Calculated properties

Compound; Space group; Case; Method; Remark; Result
K3Pt4Tl4; I-43m; -; r2SCAN+rVV10; -; average volume per atom 26.4 Å³ per atom
ScZr3; P6_3/mmc; (20-21) facet; r²SCAN; on (20−21), next to Sc and Zr; r2SCAN dissociative adsorption energy of H2 (adjacent fragments) -2.17 eV
NbCu4Sn; F-43m; non-spin-polarized; r²SCAN; -; enthalpy of formation 0.16 eV per atom
Ca2Zn5Si; Cmcm; -; r²SCAN; -; average volume per atom 18.9 Å³ per atom